Ba$_2$LaNbO$_6$ (C2/m), (100)-plane biaxial strain: +2%; DFT (PBE); calculated minimum direct band gap 3.119 eV
BaSrHf2O6 (P4/mmm), -2% biaxial strain in the (001) plane; HSE06@PBE; calculated minimum direct band gap 5.636 eV
Sc$_2$HfGeO$_7$ (Cmc2$_1$); HSEsol; calculated minimum direct band gap 3.379 eV
BiSbSeTe2, sheet, on the lattice of InSbSeTe2; HSE03; calculated minimum direct band gap 1.362 eV
ScGa2In3N6 (Cm); HSEsol; calculated minimum direct band gap 1.867 eV
HfCl4 (P2/c); r2SCANh; calculated minimum direct band gap 5.106 eV
monoclinic LiYO$_2$, (001)-plane biaxial strain: -1.2%; HSE06@PBE; calculated minimum direct band gap 5.791 eV
Cu$_2$HgSiSe$_4$ (I$\bar{4}$), (001)-plane biaxial strain: -0.8%; PBE+D3(BJ); calculated minimum direct band gap 0.158 eV
InGaAlP$_3$ (P3m1), +2.4% [1$\bar{1}$00]/[0001] shear strain; GW (G₀W₀@LDA); calculated minimum direct band gap 1.603 eV
SnTiS4 (P-3m1); HSEsol; calculated minimum direct band gap 1.277 eV
CaCdCo$_4$O$_8$ (F$\bar{4}$3m); DFT (PBE); calculated minimum direct band gap 0.684 eV
Sr$_2$H$_3$I (P$\bar{3}$m1), under uniaxial strain of -1% in the [1$\bar{1}$00] direction; DFT (PBE); calculated minimum direct band gap 2.669 eV